Simulation summary

Crystal, Symmetry, Case, experiment, Functional, Remark, Result
HfSn2S4Se2, "Cm, #8", "sheet, 2-layer slab", -, DFT (LDA), doubtful, electron affinity 6.1 eV
VFePd3Ni3, "P-4m2, #115", -, -, rSCAN, -, total magnetic moment per atom 0.8 μB/atom
Bi2Te2Se, "R3m, #160", "sheet, 2-layer slab", "bulk Bi2Te2Se (R-3m): band gap 0.29 eV (maximum of Bi2Te3-Bi2Se3 solid solutions, near this composition)", HSE06@PBE, -, computed Eg (direct) 0.925 eV
In3La3TlGa2, P3, -, -, DFT-PBE, -, unit-cell edge length a 7.862 Å; lattice parameter c 4.610 Å
Hf2Zr2CN3, "Imm2, #44", "neutral missing Hf atom (next to 2 C and 4 N), 32-atom supercell, elemental reference states", -, PET-MAD-S 1.6 (machine-learned potential), -, E_form 4.1 eV
Ti2AlC MAX phase, "P63/mmc, #194", "neutral missing Ti atom, supercell size: 32 atoms", -, PW91, -, N(E) within ~0.4 eV of EF 0.536 states/eV per atom
TiTaNb2N4, "P3m1, #156", "Sb replacing Ta, 1/4 substitution", -, r²SCAN+SOC, doubtful: it includes the strain energy of another functional's geometry, ΔE_sub 6.7 eV
Ta8Co3Ni, "P422, #89", -, -, PET-OMat-S (machine-learned potential), -, shear sound speed (polycrystalline) 2.136 km s⁻¹; elastic Debye temperature θD 286.5 K
TiRuO4, "Cmmm, #65", "(010) surface plane, 6.6-Å-thick slab", -, DFT-HSE06, doubtful: this k-mesh is coarse for a metal, ionisation energy 6.3 eV
Mo2S3Se, P3m1, "neutral S-on-Mo antisite (next to 6 S), 24-atom cell", -, DFT (LDA), -, largest local spin magnetic moment μ_spin 0.000 μB
molybdenum, -, "Fe on a lattice site, 1/32 substitution", -, DFT-PBEsol, -, ΔE_sub 0.6 eV
ordered Hf0.5Zr0.5O2, "P-4m2, #115", "neutral missing Hf atom, (001)-oriented, in-plane biaxial strain of +2.4%, supercell size 48 atoms", -, DFT (LDA), -, total spin magnetic moment of the cell 4 μB; largest local spin magnetic moment μ_spin 0.514 μB
PtPdSi2, "Pmn21, #31", -, -, PET-OMAD-S (machine-learned potential), -, lowest zone-center optical phonon frequency (negative if imaginary) 58.55 cm^-1
cubic SrF2, Fm-3m, "In substituting for Sr, 1 in 8", -, SevenNet-0+D3(BJ) (machine-learned potential), -, ΔE_sub 5.5 eV
ZrTiN2, R-3m, "(11-20) surface, 9.3 Å film", -, DFT-PBE, -, N(E) within ~0.2 eV of EF 0.356 states/eV per atom
C49 titanium disilicide, "Cmcm, #63", "neutral missing Si atom (8-fold site), 30-atom supercell, Si-rich conditions", -, revTPSS, doubtful: it includes the strain energy of another functional's geometry, E_form 1.8 eV
CoAl, P63/mmc, "(10-10) surface, 7.0 Å film", -, DFT-PBE, "doubtful: the cells may differ in a second way, such as a distortion that only some of them made, so their differences needn't come from the stated change", total magnetic moment per atom 0.3 μB/atom
ScPt3, -, "(111) film, approximately 9 Å thick, with Al on the outermost Sc sites", -, DFT-PBE, -, mean nearest-neighbour distance 2.719 Å; separation of the outermost nuclei along the surface normal 6.812 Å; separation between a replacement atom and the closest atom in the rest of the thin film 2.697 Å
Th8Cd3Cu, "P422, #89", -, -, DFT-r2SCAN, "doubtful: the k-mesh, or the interpolation on it, may be too coarse", unit-cell edge length a 7.838 Å; lattice parameter c 5.603 Å
Hf2CN, "C2/m, #12", "(010) surface plane, 4.9-Å-thick slab", -, DFT-r2SCAN, doubtful, N(E) within ~0.2 eV of EF 0.385 states/eV per atom
hexagonal FeSe, P63/mmc, "(11-20) surface, 3.8 Å film", -, DFT-PBE, -, total magnetic moment per atom 1.8 μB/atom
SrCu2O3, Pmmn, "(100) surface, 8.0 Å film", -, DFT-PBEsol, doubtful: it includes the strain energy of another functional's geometry, surface energy per unit area 0.9 J m⁻²
SnGe3AsS2Cl, "Pm, #6", "sheet, 2-layer slab", -, rev-vdW-DF2, -, mean nearest-neighbour distance 2.496 Å; separation of the outermost nuclei along the surface normal 18.69 Å; mean interlayer d-spacing 10.70 Å
SnGe2Sb2Te6, "Cm, #8", "neutral native Sb interstitial, supercell size: 33 atoms", -, DFT (LDA), doubtful, N(E) within ~0.4 eV of EF 0.371 states/eV per atom